DFT results

Compound & Symmetry & Functional & Remark & Result \\
\hline
Rb₃PtO₂ (rubidium platinum oxide) & Pnnm & r²SCAN+rVV10 & - & atomisation energy per atom including spin-orbit effects 3.36 eV/atom \\
C₆H₁₄ClNO₆ & P2₁ & DFT-HSE06 & - & theoretical bandgap energy 7.21 eV \\
luzonite (Cu₃AsS₄) & - & DFT-r2SCAN & - & average QTAIM charge of Cu 0.57 e; average QTAIM charge of As 1.00 e; average QTAIM charge of S -0.68 e \\
NaCaScBr₆ (sodium calcium scandium bromide) & P-31c & r²SCAN+rVV10 & - & ΔE(VB1–VB2) 0.05 eV \\
Ca2Ag3Zn5 & P-4m2 & DFT-r2SCAN & - & average QTAIM charge of Ca 1.41 e; average QTAIM charge of Ag -0.56 e; average QTAIM charge of Zn -0.23 e \\
La₂NiAu₃ intermetallic & Pmm2 & DFT-r2SCAN & - & imaginary dielectric function ε2 (interband only) at 3 eV 9.2; imaginary dielectric function ε2 (interband only) at 5 eV 6.5 \\
La₃Ir₂Ga₄ intermetallic & C2/m & DFT-r2SCAN & - & electronic DOS at the Fermi energy 0.68 per eV per atom \\
BaSrSnGe (barium strontium tin germanide) & Amm2 & DFT-r2SCAN & metallic, and in good metals electrons carry most of the heat & κe (Wiedemann–Franz, 300 K) 14 W/m·K; ratio of bulk modulus to shear modulus 1.53; longitudinal wave velocity 3.58 km s⁻¹; shear sound velocity 2.12 km s⁻¹; average sound velocity 2.34 km s⁻¹; Debye characteristic temperature 215 K; κ_min 0.41 W/m·K \\
BaOs(PO4)2 & C2/m & DFT-r2SCAN & - & heat of formation -2.31 eV/atom \\
SrSn₅ intermetallic & Immm & DFT-r2SCAN & - & atomic volume 29.6 Å^3/atom \\
Y₂MgAg₄Al₃ intermetallic & P-4m2 & DFT-r2SCAN & - & imaginary dielectric function ε2 (interband only) at 0.5 eV 70; imaginary dielectric function ε2 (interband only) at 0.75 eV 35; imaginary dielectric function ε2 (interband only) at 1 eV 27; imaginary dielectric function ε2 (interband only) at 1.25 eV 17; imaginary dielectric function ε2 (interband only) at 1.5 eV 11; imaginary dielectric function ε2 (interband only) at 2 eV 6.3 \\
YNi₂Sn₂ intermetallic & C2/m & DFT-r2SCAN & - & real part of the relative permittivity at 633 nm 3.1; imaginary relative permittivity (2nk) at 633 nm 12 \\